First-principles data

r²SCAN+U predicts that triclinic CuCoMnF6 [P1] has a formation enthalpy of -2.39 eV per atom.
r²SCAN predicts that orthorhombic Rb2PdSb2 [Cmcm] has a formation enthalpy of -0.59 eV per atom.